DFT results

According to DFT (PBEsol), FrLiHgSe2 (I-4m2) has a ΔE_f of -0.89 eV/atom. According to hybrid DFT (HSE06), CdZn2STeSe (#8) has a ΔE_f of -0.74 eV/atom.